First-principles data

With r2SCAN+rVV10, we obtain for the 99Ru Mössbauer resonance in C8H8ClN3O5Ru (space group P-1) a chemical isomer shift of Ru relative to ruthenium metal of -0.06 mm/s, a Ru quadrupole coupling constant of 0.56 mm/s, an electric field gradient Vzz at Ru of 7.23 ×10²¹ V/m² and an EFG asymmetry parameter η at the Ru site of 0.91. With r2SCAN meta-GGA, we obtain for the 99Ru Mössbauer resonance in AgRuLa2N (space group P4/mmm) a chemical isomer shift of Ru relative to ruthenium metal of -0.03 mm/s, a Ru quadrupole coupling constant of -1.33 mm/s, an electric field gradient Vzz at Ru of -17.1 ×10²¹ V/m² and an EFG asymmetry parameter η at the Ru site of 0.00.